DFT results

## rhombohedral Mg₂AgO₆I (R3), ordered R3 structure with 88% unlike-atom pairs
DFT-r2SCAN results
volume: 11.6 Å³/atom